Computed values

| compound | space group | case | functional | remark | result |
|---|---|---|---|---|---|
| bixbyite In2O3 | Ia-3 | N on O's site | G0W0 from r2SCAN + r2SCAN relaxation energies | the host's gap may be too narrow; not converged with the cell's size; not checked against measurements | charge-state transition level (0/-) referenced to the VBM 2.00 eV |
| beta-trisilicon tetranitride | - | S_N, on the N site with 3 Si neighbours at a mean 1.74 Å, net spin 0 μB at charge -1 and 1 μB at charge -2, in a metastable form at charge -1 | DD-r2SCAN | it has rearranged away from the named sites; one charge is never the lowest (negative U) | charge-state transition level (-/2-) referenced to the VBM 4.92 eV; charge-state transition level (-/2-) under the CBM 2.03 eV |
| GaP (gallium monophosphide) | - | Ta_i | r2SCAN with HSE06 band edges | a lower state may be missing; spin-orbit coupling matters here, and is left out; less sure for a partly filled d or f shell | charge-state transition level (2+/+) referenced to the VBM 0.94 eV; charge-state transition level (2+/+) under the CBM 1.32 eV; charge-state transition level (+/0) referenced to the VBM 1.40 eV; charge-state transition level (+/0) under the CBM 0.86 eV; charge-state transition level (0/-) referenced to the VBM 1.86 eV; charge-state transition level (0/-) under the CBM 0.40 eV |
| isolated In atom dissolved in a-SiOₓ of composition x = 1.5 | - | mean over cells' lowest sites | r2SCAN+rVV10 on r2SCAN geometries | not checked against measurements; the glass is a bond-switching model; charge or spin leaves the guest in some cells; a charge between them is left out, as it didn't stay on the guest; inside a band | charge-state transition level (3+/+) referenced to the VBM -0.83 eV |